{"compound": "free-standing (001) slab of polar orthorhombic (Pca21) Hf0.5Zr0.5O2 with 6 cation layers", "system": "polar axis c, Hf and Zr in alternate planes, at +1.5% biaxial strain, bare, faces named by its polarization as cut", "method": "r2SCAN+rVV10", "remark": "not checked against measurements", "bulk in-plane stress parallel to the 5.11 Å cell axis at the film's strain (negative if compressive) [GPa]": 6.87, "in-plane stress perpendicular to the 5.11 Å cell edge in the bulk crystal at the same strain (tensile positive) [GPa]": 6.54, "in-plane shear stress along the 5.11 Å cell axis (absolute value, bulk reference at the same strain) [GPa]": 0.04}